First-principles data

According to ωB97M-V/C-PCM//B3LYP-D4, the cleavage of the In–O bond by aqueous HF2⁻ in the InF2(H2O)-OIn(OH)2(H2O) cluster model of In2O3 (3 additional explicit water molecules, 1 M etchant, pathway in which the metal first binds the incoming group) (remark: this method missed its lab check; the metal has fewer neighbors than in many solids, so may react far more easily than its film; the metal may hold too few waters; ωB97M-V's barriers on metals are below measured ones; forms with a further bridge, which can be much lower, were left out) has a ΔG‡(25 °C, largest rise from reactants or any earlier minimum) of 62.4 kJ mol⁻¹ and a log10 of the pseudo-first-order Eyring rate constant per bond in s⁻¹ at 25 °C and 1 mol/L etchant of 1.9.
At the optB88-vdW on rev-vdW-DF2 geometries level, an ordered monolayer of the sulfonic acid C8H18O3S (R-SO3H → RSO3* + ½ H2, R = octyl) on clean cobalt (0001) surface (grafting density 4.76 molecules/nm², 1 per simulation cell) (remark: not checked against measurements; noisy by about 0.05 eV) shows a surface work function prior to functionalisation of 5.23 eV.
At the rev-vdW-DF2 level, InMe3 adsorbed on bare TiN(111), ending in Ti (coverage 1.08 per nm², reacted: split into InCH3 (on Ti) and 2 × CH3 (on Ti), 2 In-C bonds opened) (remark: the program warned about an electronic state; may include a change of the slab's magnetic state) shows a min. d(In–Ti), adsorbate In to surface Ti of 2.87 Å.
At the LAK + Landauer transport level, fcc Cu asymmetric Σ75 grain boundary (3 -4 0)/(2 -11 10) (52.2°) with interstitial O (site ranked 1 of 96 by stability with a machine-learned interatomic potential (1 = most stable), 1.04 solute atoms/nm²) (remark: the same calculation in r2SCAN missed its lab check on pure metals' clean boundaries; may depend on the cell's size; may not be converged) shows an added area-specific resistance vs. the undoped boundary of 0.084 fΩ m², an ASR (area-specific resistance) of 0.286 fΩ m², an average probability of electron reflection of 25.0 % and a Landauer conductance per unit area of 0.8749 ×10¹⁵ S/m².
According to HSE06 ΔSCF on r²SCAN geometries, an In atom (with a share of the trapped electrons; neighbours O at 2.11, 2.14, 2.24, 2.29 and 2.31 Å; nearest metal In at 2.88 Å; 1.91 Å from the defect) at an O vacancy (charge 0; the missing O was bonded to 3 In; nearest metals In at 1.3 Å, In at 1.9 Å, In at 2.5 Å, In at 3.6 Å and In at 3.6 Å) in amorphous In-Ga-Zn oxide (In:Ga:Zn = 10:1:1) (remark: not checked against measurements; a learned potential made the glass; includes a lasting rearrangement of the glass) has an E_B(In 3d) − ⟨E_B(In 3d, defect-free film)⟩ of -0.44 eV.
According to r2SCAN, a Si dangling bond (backed by two N and one O) with added F near the interface of Si4O5N2 on Si(001) (4.1 Å into the amorphous Si4O5N2 from interface 1) (remark: one site in one model; shallow levels aren't counted; a lower structure may be missing) has a Fermi-level-independent charge state within the band gap of Si of 0.00 e.
According to PBE0-D3(BJ)//ωB97X-D3(BJ), the gas-phase ion-pair formation e⁻ + ZrCl3(NHMe) → ZrCl2(NHMe)⁺ + Cl⁻ + e⁻ (remark: not checked against measurements) has an E_th (thermochemical, 0 K) of 8.34 eV.
At the HSE06 on r²SCAN geometries level, an O atom (bonded to 1 In and 2 Ga; 2.37 Å from the defect) at an O vacancy (charge +2; the missing O was bonded to 1 In and 3 Ga; nearest metals In at 2.0 Å, Ga at 2.2 Å, Ga at 2.4 Å, Ga at 2.8 Å and Ga at 3.3 Å) in amorphous In-Ga-O with In:Ga = 1:5 (remark: such values missed their lab check; a learned potential made the glass; includes a lasting rearrangement of the glass) shows a ¹⁷O NMR quadrupolar coupling parameter C_Q of 5.79 MHz.
At the r²SCAN+rVV10 level, rutile TiO2 ((110) film at +3% biaxial strain, space group Ima2) (remark: not checked against measurements) shows an O contribution to the valence band maximum of 0.98, a titanium character of the conduction-band-edge states of 0.95 and an oxygen character of the conduction-band-edge states of 0.05.
At the r²SCAN+rVV10 level, a free-standing rock-salt (Fm-3m) MgO(100) slab with 8 cation layers (ε_xx = ε_yy = +2%, clean slab) (remark: this method missed its lab check) shows a percentage change from bulk in the separation of cation layers 1 and 2 (labelled from the surface inwards, mean of upper and lower faces) of -1.1 %, a percentage change from bulk in the separation of cation layers 2 and 3 (labelled from the surface inwards, mean of upper and lower faces) of 0.3 %, a percentage change from bulk in the separation of cation layers 3 and 4 (labelled from the surface inwards, mean of upper and lower faces) of 0.0 % and a percentage change from bulk in the separation of cation layers 4 and 5 (labelled from the surface inwards, mean of upper and lower faces) of 0.1 %.
At the LAK level, PtBi2 (P31m) (r2SCAN structure) (remark: without dispersion, so weakly bound layers or chains may lie too far apart) shows a ρ₀λ product along a (constant mean free path approximation) of 31.2 ×10⁻¹⁶ Ω m², a ρ₀λ product along c (constant mean free path approximation) of 25.3 ×10⁻¹⁶ Ω m² and a ρλ (constant λ, from direction-averaged σ) of 28.9 ×10⁻¹⁶ Ω m².
At the HSE06-D3(BJ)//r²SCAN+rVV10 level, the reaction Ru(EtCp)* + H2 → RuH* + EtCpH on amorphous HfO2 with 6.7 OH per nm², carrying the product of O-H* + Ru(EtCp)2 → O-Ru(EtCp)* + EtCpH (1.19 nm² cell) (remark: not checked against measurements; one patch of a glass that a learned potential made; other bonds change too) shows a ΔE_rxn (separated reactants → separated products) of 2.62 eV.